Simulation summary

[r²SCAN+rVV10] uncovered (110) face of niobium, Cl atom (bonded to 3 Nb of the surface) of the adsorbed product of the step MoCl5 → MoCl4* + Cl*, adsorption density 0.81 nm⁻² (remark: the product may have lower forms): distance from Cl to the nearest surface Nb atom = 2.57 Å, length of the longest bond from chlorine to surface niobium = 2.64 Å, height z (z = 0 at the top heavy atom of the adsorbate-free surface) = 2.0 Å